First-principles data

We ran HSE06 on SrCaSc4O8 (space group F-43m) and found that its calculated band gap is 5.43 eV.
In the lab, unstrained GaAs0.5Sb0.5 (alloy, F-43m) shows a band gap of 0.81 eV. We ran HISS+SOC on CuPt-type Ga2AsSb (+3% biaxial strain in the (0001) plane, other dimensions held) and found that its calculated band gap is 0.00 eV.
We ran r2SCAN on CaPtSiGe2 (space group I4mm) and found that its calculated band gap is 0.00 eV.
When Ir2AgAuSn8 (space group I4/mmm) (+4.5% shear strain between [001] and [100]) is calculated with HSE06, the calculated band gap is 0.00 eV.
When TiVN (space group P4/mmm) (on the lattice of TiTaN) is calculated with r2SCAN, the calculated band gap is 0.00 eV.
In the lab, unstrained TiN (rock-salt (B1), Fm-3m) shows a band gap of 0 eV (a metal, no gap). When rock-salt TiN (space group Fm-3m) (+1% biaxial strain in the (111) plane) is calculated with PBEsol+DMFT, the calculated band gap is 0.00 eV.
We ran RS-DDH on MgAl2SiO6 (space group R-3) and found that its calculated band gap is 9.23 eV.
We ran LDA on In6P4SbAs (space group Cm) (+1.5% biaxial strain in the (010) plane) and found that its calculated band gap is 0.00 eV.
We ran HSE06 on Cs2TaNbO6 (space group Imm2) and found that its calculated band gap is 5.44 eV.
When RbK2H2F (space group I4/mmm) (-0.75% biaxial strain in the (001) plane) is calculated with r2SCAN, the calculated band gap is 4.22 eV.
We ran vdW-DF2 on Sn2Si3 (space group Cm) and found that its calculated band gap is 0.00 eV.
In the lab, K3Sb (P63/mmc) shows a band gap of 1.1 eV (hexagonal, Na3As type, n-type). We ran GLLB-SC on hexagonal K3Sb and found that its calculated band gap is 2.44 eV.
When CdAg5 (space group P4/mmm) is calculated with mBEEF, the calculated band gap is 0.00 eV.
We ran HSE06 on AuBGeO4 (space group I-4) and found that its calculated band gap is 2.07 eV.
We ran MS2 on Ga2AlBN4 (space group P-42m) and found that its calculated band gap is 3.17 eV.
When HfSnSe2Te2 (space group P3m1) is calculated with optB88-vdW, the calculated band gap is 0.00 eV.